Calculated properties

Hf3ZrO8 (Pmm2) by SevenNet-0 (machine-learned potential) => volume 11.4 Å^3/atom
Li<sub>2</sub>InPb (Fm-3m), ε<sub>biax</sub> = +2% in the (001) plane by PET-MAD-S 1.6 (machine-learned potential) => ΔE vs. the undeformed cell 1.806 meV per atom, average in-plane normal stress (+ tensile, − compressive) 0.718 GPa